Calculated properties

Q: What does HSE06 give for a Sr atom occupying a Zr lattice site adjacent to an O monovacancy in monoclinic ZrO2 [P2_1/c, monoclinic] (ground-state structure at each charge state q) (remark: not checked against measurements)?
A: The formation energy change ΔE_form of the defect in charge state 0 for a -1.5% hydrostatic change in cell volume is 148 meV, the formation energy change ΔE_form of the defect in charge state 0 for a +1.5% hydrostatic change in cell volume is -160 meV, the ΔE_form (-2% biaxial strain, (001) plane, q = 0) is 259 meV, the ΔE_form (+2% biaxial strain, (001) plane, q = 0) is -316 meV, the formation energy relative to the unstrained crystal at -1% strain under [100] uniaxial stress, defect charge 0 is 32 meV and the formation energy relative to the unstrained crystal at +1% strain under [100] uniaxial stress, defect charge 0 is -44 meV.

Task: estimate the HSE06 result for C on Si's site next to Ge on Si's site in beta-Si3N4 [P63/m] (in its lowest form at each charge) (remark: the supercell may bias an open shell's anisotropy; a charge isn't stable at this strain; not checked against measurements).
Answer: E_f(strained) − E_f(unstrained) for q = -1 at EF = E_VBM, hydrostatic ΔV/V0 = -1.5% -4 meV and ΔE_form (+2% biaxial strain, (001) plane, q = -1, EF at VBM) 246 meV

Q: What does HSE06 give for a B atom occupying a C lattice site adjacent to a Si antisite on the C site in 4H-SiC (ground-state structure at each charge state q) (remark: not checked against measurements)?
A: The E_f(strained) − E_f(unstrained) for q = +1 at EF = E_VBM, hydrostatic ΔV/V0 = -1.5% is 367 meV, the E_f(strained) − E_f(unstrained) for q = +1 at EF = E_VBM, hydrostatic ΔV/V0 = +1.5% is -364 meV, the ΔE_form (-2% biaxial strain, (001) plane, q = +1, EF at VBM) is 646 meV, the ΔE_form (+2% biaxial strain, (001) plane, q = +1, EF at VBM) is -541 meV, the formation enthalpy change of the defect in charge state +1 with uniaxial loading along [100] to -1% strain, preferred orientation, Fermi energy at the valence-band edge is -30 meV and the formation enthalpy change of the defect in charge state +1 with uniaxial loading along [100] to +1% strain, preferred orientation, Fermi energy at the valence-band edge is -190 meV.